First-principles data

Within r2SCAN+D3(BJ)-ATM, a V_{Y}^× center (site 3 of 3) in yttrium(III) selenide (C2/m, no. 12) (30-atom cell, Y-rich) (remark: doubtful: it includes the strain energy of another functional's geometry) is found to have an E_f of 8.27 eV. a (100)-oriented Cd1 Cs1 In1 P2 surface (C2/m, no. 12) (6.8 Å film) was studied in rev-vdW-DF2, where its electron affinity (EA) equals 2.84 eV. Within optB88-vdW, a (11-20)-oriented K1 Te2 Zr1 surface (R3m, no. 160) (4.1 Å film) (remark: doubtful: it includes the strain energy of another functional's geometry) is found to have a surface energy γ of 0.41 J/m2. A Pb_{Bi} center in Bi1 Na2 Te4 Y1 (P2/m, no. 10) (1 in 4) was studied in rSCAN (remark: doubtful: it includes the strain energy of another functional's geometry), where its substitution energy equals 0.36 eV. Ta2Al3 (Fdd2) was studied in PET-OMAD-S (machine-learned potential), where its heat of formation equals -0.23 eV atom⁻¹. Measurements on Ta2Al3 (phase not stated) find a formation enthalpy of -94.6 kJ/mol (298 K, Knudsen effusion mass spectrometry). A neutral Ge-on-Al antisite in Y2FeAl4Ge2 (I4/mmm) (36-atom cell, from the pure elements) was studied in r2SCAN, where its E_f equals 0.25 eV. A neutral Ba vacancy in Ba2Au3InGa4 (P-4m2) (30-atom cell, from the pure elements) was studied in r2SCAN+SOC (remark: doubtful: it includes the strain energy of another functional's geometry), where its E_f equals 3.56 eV. Within PBEsol, an Al_{Ge} center in a sheet of germanium selenide (11.1% Al) (remark: doubtful) is found to have a net μ_spin per cell of 0.500 Bohr magnetons and a max. atomic spin moment ms of 0.034 Bohr magnetons. Within LDA, magnesium germanide (P-62m, no. 189) is found to have a heat of formation of -0.19 eV atom⁻¹. In experiments on Mg2Ge (Fm-3m), the formation enthalpy is -115 kJ/mol (298 K, derived from thermodynamic data). Within r2SCAN, a Mg_{Ag}^× center in Ag2 Ba1 Mg6 (P4/mmm, no. 123) (36-atom cell) is found to have a mean outward displacement of first-shell atoms from the defect site of 0.068 Å and a displacement d_max of the most displaced host atom of 0.098 Å. The (11-20) surface of AgMnSe2 (R3m) (5.5 Å film) was studied in PBEsol (remark: not the ground state), where its WF equals 4.83 eV. Within r2SCAN+D3(BJ), a V_{S}^× center (next to 2 Nb and 1 Ta) in Mo1 Nb1 S8 Ta2 (Pmm2, no. 25) (24-atom cell) is found to have a mean outward displacement of first-shell atoms from the defect site of 0.184 Å and a displacement d_max of the most displaced host atom of 0.424 Å.